Relaxed structures from a DFT study of interstitial Al at the Si core of the 90° Shockley partial in SiC (F-43m)

They can include metastable forms and reference structures, such as a clean host or a free molecule. Learned potentials proposed many of the starting structures, and made any amorphous part.

The defect in the dipole's cell (AlC288Si288, charge +1), relaxed in r2SCAN:
577
Lattice="15.0888 -15.1411 0.0158 16.9147 15.1411 -0.0209 0 0 12.3218" pbc="T T T"
C 8.444 -7.887 0.018
C 13.823 -7.885 0.008
C 19.135 -7.866 0.006
Si 10.246 -7.258 0.013
Si 15.607 -7.255 0.007
Si 20.904 -7.252 0.01
C 10.283 -5.355 0.012
C 15.647 -5.365 0.009
C 20.928 -5.382 0.012
Si 22.701 -4.788 0.028
Si 6.592 -4.714 0.009
Si 12.098 -4.728 0.013
Si 17.435 -4.735 0.008
C 22.754 -2.904 0.027
C 27.843 -2.919 0.006
C 12.215 -2.834 0.019
C 17.545 -2.846 0.005
Si 8.302 -2.185 0.025
Si 14.054 -2.201 0.014
C 14.342 -0.318 0.023
Si 16.127 0.322 0.004
Si 6.032 0.366 0.023
C 16.295 2.211 0.006
C 27.265 2.155 0.002
C 11.094 2.363 0.013
Si 18.094 2.843 0
Si 12.849 2.909 0.011
C 18.16 4.733 0.004
C 23.551 4.679 0.029
C 7.574 4.81 0
C 12.878 4.771 0.014
Si 25.352 5.326 0.005
Si 9.345 5.4 0.004
Si 14.641 5.382 0.009
Si 19.955 5.353 0.006
C 9.341 7.247 0.008
C 14.641 7.257 0.01
C 19.967 7.25 0.002
Si 11.107 7.856 0.026
Si 16.405 7.889 0.002
Si 21.754 7.881 0.006
C 16.363 9.775 -0.005
C 21.725 9.781 -0.005
Si 12.828 10.355 0.007
Si 18.127 10.408 -0.01
Si 10.979 0.515 0.092
Si 23.547 2.753 0.065
C 11.082 9.715 0.052
Si 24.523 -2.326 0.171
C 7.71 -0.384 0.155
C 25.056 -0.503 0.605
C 26.588 -0.496 1.313
Si 8.751 0.494 1.32
C 13.045 -12.938 1.539
Si 14.804 -12.296 1.54
C 14.734 -10.407 1.545
C 20.02 -10.355 1.531
Si 16.499 -9.77 1.544
C 16.49 -7.884 1.547
Si 18.259 -7.249 1.548
C 18.293 -5.369 1.549
C 7.55 -5.305 1.548
Si 9.376 -4.689 1.526
C 20.153 -2.872 1.545
C 3.809 -2.82 1.547
C 9.424 -2.77 1.488
Si 11.343 -2.166 1.533
Si 16.711 -2.206 1.546
Si 5.585 -2.139 1.548
C 22.176 -0.385 1.493
C 16.965 -0.321 1.534
Si 3.42 0.344 1.534
Si 18.781 0.309 1.504
Si 30.165 0.309 1.497
C 3.239 2.234 1.52
C 18.972 2.198 1.533
C 8.46 2.322 1.506
Si 20.804 2.803 1.536
Si 4.957 2.921 1.506
Si 15.442 2.851 1.547
Si 10.217 2.953 1.545
C 15.502 4.736 1.548
C 20.851 4.708 1.544
C 26.244 4.662 1.539
Si 6.684 5.419 1.525
Si 17.282 5.368 1.544
C 22.668 7.249 1.549
C 17.292 7.257 1.543
Si 19.072 7.888 1.54
C 19.037 9.783 1.534
Si 15.461 10.393 1.535
Si 20.814 10.426 1.531
C 15.366 12.278 1.519
Si 17.102 12.928 1.513
C 16.879 14.82 1.491
Si 11.131 -9.812 1.553
C 11.134 -7.898 1.554
C 21.772 -7.873 1.551
Si 12.932 -7.261 1.552
Si 23.545 -7.289 1.56
Si 7.545 -7.239 1.56
C 12.974 -5.361 1.556
C 23.542 -5.445 1.566
Si 20.069 -4.755 1.553
Si 25.292 -4.838 1.629
Si 14.779 -4.735 1.553
C 14.894 -2.843 1.556
Si 21.928 -2.275 1.558
Si 26.964 -2.331 1.554
C 5.216 -0.256 1.555
C 11.749 -0.293 1.577
Si 13.521 0.331 1.555
C 13.661 2.221 1.55
Si 26.267 2.724 1.55
C 10.223 4.796 1.551
Si 22.657 5.325 1.568
Si 11.997 5.384 1.552
C 11.99 7.243 1.563
Si 13.751 7.873 1.551
C 13.713 9.748 1.55
C 25.263 -2.997 1.717
C 24.386 2.104 1.657
Si 23.924 0.229 1.87
C 9.19 -0.302 2.92
Si 8.614 -2.127 3.042
C 29.27 -0.339 2.999
Si 21.35 0.266 3.024
Si 27.396 0.261 2.958
Si 7.556 2.97 3.026
C 15.699 -12.927 3.079
Si 17.443 -12.281 3.079
C 12.049 -10.426 3.089
C 17.386 -10.399 3.084
Si 13.83 -9.785 3.087
Si 19.139 -9.755 3.083
C 8.444 -7.888 3.098
C 13.824 -7.89 3.091
C 19.129 -7.886 3.089
Si 15.607 -7.258 3.089
Si 20.892 -7.273 3.093
Si 10.241 -7.244 3.091
C 15.649 -5.368 3.092
C 20.904 -5.418 3.095
C 10.265 -5.32 3.084
Si 22.67 -4.848 3.1
Si 12.087 -4.715 3.092
Si 17.435 -4.736 3.09
Si 6.651 -4.639 3.087
C 22.678 -3.023 3.094
C 27.845 -2.907 3.101
C 12.177 -2.811 3.098
C 17.542 -2.85 3.088
C 6.645 -2.655 3.076
Si 2.846 -2.199 3.074
Si 14.04 -2.197 3.093
Si 19.333 -2.225 3.084
C 2.57 -0.309 3.054
C 14.32 -0.312 3.102
C 19.558 -0.338 3.063
Si 0.788 0.321 3.052
Si 16.128 0.323 3.083
Si 10.922 0.355 3.104
Si 5.934 0.517 3.097
C 11.032 2.238 3.077
C 16.298 2.211 3.083
C 21.665 2.155 3.099
C 27.24 2.16 3.062
C 5.797 2.375 3.051
Si 18.099 2.84 3.077
Si 29.027 2.815 3.056
Si 12.809 2.859 3.086
C 12.852 4.735 3.091
C 18.165 4.734 3.082
C 23.548 4.679 3.129
C 7.574 4.811 3.058
Si 25.353 5.323 3.087
Si 9.342 5.402 3.084
Si 14.626 5.364 3.087
Si 19.962 5.357 3.084
C 14.63 7.242 3.089
C 9.338 7.25 3.091
C 19.979 7.263 3.08
Si 11.108 7.846 3.108
Si 16.397 7.88 3.082
Si 21.773 7.903 3.084
C 11.09 9.696 3.133
C 16.356 9.766 3.076
C 21.762 9.83 3.072
Si 12.825 10.355 3.096
Si 18.118 10.402 3.07
C 18.012 12.29 3.056
Si 14.46 12.913 3.051
Si 23.536 2.754 3.186
Si 24.359 -2.351 3.27
C 23.848 -0.518 3.733
Si 8.037 0.512 4.043
C 22.312 -0.505 4.408
C 26.733 -0.385 4.545
C 8.423 2.292 4.549
C 13.028 -12.942 4.618
Si 14.795 -12.301 4.619
C 14.729 -10.411 4.627
C 20.022 -10.362 4.634
Si 11.149 -9.785 4.632
Si 16.496 -9.773 4.626
C 11.141 -7.876 4.631
C 16.487 -7.888 4.63
C 21.778 -7.889 4.636
Si 12.936 -7.251 4.63
Si 18.256 -7.254 4.629
Si 23.547 -7.29 4.648
Si 7.545 -7.235 4.636
C 12.974 -5.352 4.631
C 18.288 -5.377 4.631
C 7.55 -5.298 4.631
Si 20.062 -4.769 4.632
Si 9.372 -4.678 4.63
Si 14.779 -4.732 4.631
C 20.14 -2.896 4.628
C 3.798 -2.83 4.609
C 9.42 -2.75 4.631
C 14.89 -2.841 4.632
Si 21.911 -2.332 4.616
Si 26.958 -2.276 4.632
Si 16.707 -2.206 4.627
Si 5.563 -2.138 4.598
C 5.111 -0.269 4.578
C 16.947 -0.32 4.626
Si 3.368 0.338 4.596
Si 13.494 0.335 4.639
Si 18.753 0.314 4.608
Si 30.135 0.305 4.561
C 3.233 2.232 4.605
C 13.652 2.22 4.629
C 18.956 2.203 4.621
Si 15.439 2.848 4.623
Si 20.783 2.818 4.624
Si 26.338 2.804 4.636
Si 4.952 2.916 4.603
Si 10.191 2.899 4.599
C 15.499 4.734 4.627
C 20.844 4.719 4.629
C 26.28 4.709 4.622
C 10.212 4.758 4.618
Si 22.651 5.338 4.649
Si 6.692 5.394 4.61
Si 11.986 5.367 4.632
Si 17.281 5.364 4.622
C 11.985 7.229 4.644
C 17.29 7.253 4.622
C 22.666 7.258 4.629
Si 13.747 7.863 4.63
Si 19.071 7.884 4.619
C 13.712 9.736 4.629
C 19.034 9.778 4.61
Si 15.458 10.391 4.615
Si 20.81 10.421 4.608
C 15.36 12.28 4.598
Si 17.096 12.927 4.592
C 16.859 14.82 4.565
C 23.544 -5.436 4.652
Si 25.3 -4.831 4.688
C 25.277 -2.98 4.742
Si 11.322 -2.167 4.653
C 11.667 -0.285 4.666
C 24.558 2.139 4.741
Si 24.989 0.256 4.954
C 7.675 -0.377 5.598
Si 8.296 -2.168 6.064
C 2.57 -0.314 6.141
C 19.643 -0.341 6.106
C 29.353 -0.344 6.121
Si 0.778 0.318 6.138
Si 5.972 0.349 6.069
Si 21.521 0.257 6.051
Si 27.562 0.26 6.08
C 5.85 2.245 6.128
C 21.696 2.156 6.14
Si 7.557 2.905 6.106
C 7.583 4.756 6.15
Si 18.122 10.404 6.15
C 18.02 12.292 6.137
Si 14.465 12.903 6.14
C 15.695 -12.929 6.159
Si 17.439 -12.282 6.158
C 12.052 -10.417 6.172
C 17.388 -10.397 6.166
Si 13.833 -9.78 6.17
Si 19.138 -9.74 6.165
C 8.444 -7.88 6.178
C 13.823 -7.884 6.171
C 19.135 -7.871 6.17
Si 15.607 -7.255 6.171
Si 20.905 -7.259 6.173
Si 10.241 -7.241 6.172
C 15.647 -5.365 6.172
C 20.928 -5.387 6.175
C 10.272 -5.321 6.167
Si 22.7 -4.791 6.19
Si 6.593 -4.704 6.17
Si 12.093 -4.716 6.173
Si 17.435 -4.735 6.17
C 22.754 -2.906 6.189
C 27.841 -2.923 6.168
C 6.505 -2.811 6.157
C 12.198 -2.82 6.176
C 17.544 -2.847 6.167
Si 2.859 -2.201 6.153
Si 14.043 -2.199 6.173
Si 19.343 -2.223 6.158
C 14.307 -0.313 6.177
Si 16.111 0.323 6.162
Si 11.022 0.493 6.216
C 16.287 2.211 6.166
C 27.265 2.155 6.165
C 11.078 2.34 6.163
Si 18.09 2.842 6.16
Si 23.547 2.755 6.226
Si 29.038 2.827 6.152
Si 12.841 2.904 6.169
C 18.158 4.732 6.165
C 23.552 4.682 6.19
C 12.869 4.762 6.173
Si 25.353 5.33 6.165
Si 9.346 5.37 6.161
Si 14.635 5.377 6.168
Si 19.955 5.353 6.167
C 9.338 7.225 6.168
C 14.635 7.251 6.17
C 19.967 7.251 6.163
Si 11.103 7.844 6.187
Si 16.401 7.885 6.162
Si 21.756 7.884 6.166
C 11.079 9.705 6.212
C 16.359 9.77 6.156
C 21.726 9.786 6.152
Si 12.825 10.349 6.168
Si 24.523 -2.328 6.333
Si 8.827 0.442 6.644
C 25.056 -0.504 6.766
C 26.588 -0.498 7.476
C 9.394 -2.687 7.64
C 13.047 -12.938 7.703
Si 14.806 -12.297 7.704
C 14.735 -10.408 7.708
C 20.026 -10.37 7.692
Si 11.13 -9.806 7.713
Si 16.5 -9.771 7.707
C 11.131 -7.887 7.712
C 16.49 -7.886 7.71
C 21.777 -7.896 7.708
Si 12.93 -7.255 7.713
Si 18.26 -7.251 7.71
Si 23.546 -7.3 7.719
Si 7.547 -7.233 7.72
C 23.542 -5.454 7.725
C 12.968 -5.352 7.716
C 18.293 -5.371 7.71
C 7.55 -5.295 7.707
Si 20.068 -4.756 7.713
Si 9.362 -4.651 7.685
Si 14.775 -4.732 7.713
C 20.153 -2.873 7.706
C 3.812 -2.824 7.705
C 14.887 -2.839 7.715
Si 21.928 -2.275 7.718
Si 26.963 -2.333 7.715
Si 5.59 -2.154 7.707
Si 16.706 -2.205 7.705
Si 11.326 -2.146 7.696
C 22.176 -0.385 7.652
C 5.223 -0.276 7.65
C 11.72 -0.279 7.745
C 16.956 -0.32 7.69
Si 3.416 0.335 7.659
Si 13.509 0.336 7.728
Si 18.777 0.31 7.662
Si 30.165 0.309 7.666
C 3.245 2.226 7.676
C 8.459 2.225 7.662
C 13.651 2.223 7.713
C 18.97 2.198 7.693
Si 26.268 2.725 7.711
Si 20.803 2.804 7.696
Si 4.962 2.908 7.665
Si 10.226 2.911 7.723
Si 15.437 2.851 7.709
C 15.499 4.736 7.708
C 20.851 4.709 7.705
C 26.244 4.665 7.699
C 10.215 4.762 7.713
Si 22.658 5.328 7.728
Si 6.694 5.389 7.685
Si 11.991 5.37 7.716
Si 17.281 5.367 7.705
C 11.985 7.232 7.724
C 17.291 7.257 7.703
C 22.669 7.253 7.709
Si 13.747 7.868 7.712
Si 19.072 7.887 7.701
C 13.711 9.743 7.711
C 19.037 9.782 7.694
Si 15.46 10.391 7.697
Si 20.815 10.423 7.691
C 15.366 12.276 7.681
Si 17.103 12.927 7.676
C 16.881 14.819 7.667
Si 25.291 -4.843 7.79
C 24.386 2.105 7.817
C 25.262 -3 7.877
Si 23.923 0.229 8.03
Si 8.068 0.447 8.615
Si 27.397 0.261 9.12
C 15.71 -12.928 9.241
Si 17.456 -12.287 9.242
C 12.049 -10.424 9.248
C 17.393 -10.404 9.245
Si 13.831 -9.784 9.247
Si 19.145 -9.761 9.245
C 13.823 -7.888 9.249
C 19.131 -7.891 9.248
Si 15.607 -7.257 9.249
Si 20.895 -7.278 9.249
Si 10.237 -7.234 9.249
C 10.256 -5.299 9.245
Si 17.434 -4.736 9.249
C 17.541 -2.849 9.246
C 6.653 -2.663 9.248
Si 2.864 -2.202 9.237
Si 19.332 -2.225 9.243
C 2.627 -0.307 9.223
C 19.556 -0.337 9.221
C 29.271 -0.34 9.164
Si 0.815 0.322 9.219
Si 16.128 0.324 9.243
Si 21.349 0.267 9.182
Si 5.912 0.502 9.2
C 16.297 2.212 9.243
C 27.241 2.161 9.223
C 5.805 2.356 9.223
Si 18.099 2.841 9.237
Si 29.028 2.817 9.217
C 18.165 4.735 9.242
C 7.582 4.786 9.223
Si 25.353 5.325 9.247
Si 9.347 5.397 9.248
Si 14.628 5.365 9.25
Si 19.962 5.357 9.245
C 9.338 7.246 9.25
C 19.98 7.264 9.241
Si 16.399 7.882 9.243
Si 21.774 7.903 9.246
C 16.359 9.769 9.237
C 21.764 9.831 9.234
Si 18.123 10.405 9.231
C 18.023 12.295 9.218
Si 14.461 12.914 9.213
C 8.443 -7.886 9.257
C 15.648 -5.367 9.25
C 20.905 -5.422 9.252
Si 22.67 -4.85 9.258
Si 12.082 -4.704 9.254
Si 6.655 -4.643 9.253
C 22.678 -3.024 9.254
C 27.846 -2.907 9.263
C 12.166 -2.8 9.26
Si 14.035 -2.192 9.256
Si 8.633 -2.143 9.288
C 14.322 -0.309 9.265
Si 10.94 0.346 9.315
C 11.029 2.237 9.266
C 21.664 2.155 9.259
Si 23.536 2.755 9.346
Si 7.564 2.939 9.262
Si 12.81 2.859 9.259
C 12.853 4.736 9.256
C 23.548 4.68 9.289
C 14.631 7.244 9.25
Si 11.109 7.845 9.269
C 11.09 9.695 9.294
Si 12.826 10.355 9.257
Si 24.358 -2.352 9.429
C 9.275 -0.384 9.581
C 23.847 -0.518 9.893
C 22.31 -0.505 10.568
C 26.731 -0.384 10.706
Si 30.144 0.307 10.721
C 16.878 14.822 10.726
C 13.033 -12.941 10.777
Si 14.8 -12.301 10.779
C 14.731 -10.411 10.786
C 20.029 -10.364 10.795
Si 11.148 -9.785 10.789
Si 16.498 -9.774 10.785
C 11.141 -7.877 10.787
C 16.488 -7.888 10.788
C 21.779 -7.882 10.791
Si 12.935 -7.251 10.788
Si 18.257 -7.254 10.787
Si 23.548 -7.284 10.807
Si 7.544 -7.241 10.799
C 12.973 -5.352 10.788
C 18.289 -5.377 10.789
C 23.545 -5.432 10.811
C 7.55 -5.311 10.796
Si 20.062 -4.769 10.789
Si 25.301 -4.828 10.848
Si 9.372 -4.695 10.819
Si 14.778 -4.731 10.79
C 20.139 -2.896 10.786
C 3.815 -2.821 10.775
C 14.891 -2.841 10.79
Si 21.91 -2.332 10.776
Si 26.958 -2.275 10.792
Si 5.594 -2.155 10.772
Si 11.33 -2.16 10.836
Si 16.707 -2.205 10.786
C 5.269 -0.265 10.765
C 16.952 -0.319 10.784
Si 3.445 0.342 10.769
Si 13.517 0.336 10.824
Si 18.755 0.314 10.767
C 3.253 2.23 10.771
C 13.663 2.223 10.796
C 18.958 2.204 10.781
C 8.454 2.385 10.788
Si 20.783 2.817 10.784
Si 26.338 2.804 10.796
Si 4.97 2.913 10.788
Si 15.445 2.851 10.786
Si 10.209 2.952 10.792
C 15.503 4.737 10.788
C 20.843 4.718 10.789
C 26.279 4.709 10.782
C 10.231 4.798 10.786
Si 22.65 5.337 10.81
Si 6.696 5.403 10.777
Si 11.999 5.386 10.798
Si 17.284 5.367 10.784
C 11.993 7.244 10.806
C 17.294 7.257 10.782
C 22.665 7.255 10.791
Si 13.753 7.872 10.792
Si 19.073 7.887 10.781
C 13.717 9.743 10.79
C 19.039 9.783 10.771
Si 15.462 10.396 10.776
Si 20.817 10.423 10.772
C 15.367 12.284 10.759
Si 17.105 12.93 10.754
C 25.277 -2.978 10.902
C 9.418 -2.789 10.865
C 11.73 -0.278 10.868
C 24.558 2.139 10.901
Si 24.988 0.256 11.114
Al 8.717 0.497 11.141
Si 21.522 0.257 12.212
Si 27.563 0.261 12.238
C 15.7 -12.927 12.318
Si 17.444 -12.282 12.321
C 12.052 -10.418 12.33
C 17.39 -10.396 12.324
Si 13.833 -9.78 12.328
Si 19.139 -9.736 12.324
C 6.505 -2.83 12.322
Si 2.87 -2.198 12.319
Si 19.344 -2.223 12.318
C 2.618 -0.309 12.302
C 19.645 -0.341 12.266
C 29.354 -0.342 12.276
Si 0.803 0.321 12.295
C 21.696 2.155 12.301
C 5.872 2.265 12.313
Si 29.039 2.827 12.31
Si 7.582 2.963 12.304
C 18.028 12.298 12.298
Si 14.467 12.906 12.299
